{"compound": "Ta2TiO6(001) surface", "space_group": "P4_2/mnm, tetragonal", "system": "thickness t = 8.9 Å", "method": "r²SCAN", "γ_surf [J/m²]": 1.6}